ordered HfAl2.5Ga0.5 (C222); LDA; computed band-gap energy: 0.00 eV
AlCu2Ti (Fm-3m); HISS; computed band-gap energy: 0.00 eV
Ca2ClN (11-20) (P63/mmc), 7.2 Å slab; HISS; computed band-gap energy: 2.44 eV
BCoNi (010) (Fdd2), 4.6 Å slab; LDA; computed band-gap energy: 0.00 eV
SiZnZr2 (010) (Amm2), 7.6 Å slab; HSE06; computed band-gap energy: 0.00 eV
Hf4InC2As (P-6m2), (11-20) surface, 5.0 Å film; r2SCAN+SOC; computed band-gap energy: 0.00 eV
Ba3Ge4 (Immm), (010) surface, 12.4 Å film; optB88-vdW; computed band-gap energy: 0.00 eV
Cd2OSe (I-42d); revTPSS; computed band-gap energy: 0.00 eV
Ca2N3P (Cmce); GW (G₀W₀@r2SCAN); computed band-gap energy: 4.17 eV
AsLaPdRhSb (100) (P4/nmm), 17.9 Å slab; HSE12; computed band-gap energy: 0.00 eV
Ga2In2STe3 (11-20) (R3m), 6.2 Å slab; HISS; computed band-gap energy: 0.86 eV
GePtSn (F-43m); HISS; computed band-gap energy: 0.00 eV
Pd (311) (Fm-3m), 5.8 Å slab; r2SCAN+SOC; computed band-gap energy: 0.00 eV; vs measured: bulk Pd (Fm-3m): band gap = 0 eV (a metal, no gap)
NiPt3 (100) (I4/mmm), 3.8 Å slab; HSE06; computed band-gap energy: 0.00 eV
C4NbZr4, (001) surface slab, slab thickness of about 9 Å, indexed in the ordered cell, C atoms nearest the surface replaced with B; HSE06; computed band-gap energy: 0.00 eV
CuNi3 (11-20) (R-3m), 4.9 Å slab; HSE06; computed band-gap energy: 0.00 eV
Al7In6 (R-3m); HSE06; computed band-gap energy: 0.00 eV
CNNb2 (P3m1); r2SCAN+SOC; computed band-gap energy: 0.00 eV
CoHf2Sn (100) (P21/m), 5.4 Å slab; HSEsol; computed band-gap energy: 0.00 eV
InN6Sc2Y3 (Pmm2); HSEsol; computed band-gap energy: 1.46 eV
AgMgSn2Sr (100) (I-4m2), 11.5 Å slab; HSE06; computed band-gap energy: 0.00 eV
beta-GaNaO2 (010), 10.8 Å slab; HSE06; computed band-gap energy: 4.03 eV
ScZrBi, (001) film, about 8 Å thick (on the ordered crystal's own axes), with Lu for the outermost Sc; HSE12s; computed band-gap energy: 0.00 eV
K2MnI5 (I4mm), (100) surface, 4.2 Å film; HISS; computed band-gap energy: 0.99 eV